{"compound": "single Mn adatom on monolayer h-BN under 1.5% of biaxial tension", "method": "HSE06+D3(BJ)//r2SCAN+rVV10", "remark": "the same calculation in r2SCAN+rVV10 missed its lab check on metal adatoms", "energy change on adsorbing an isolated atom on the surface (negative if bound) [eV]": -0.305}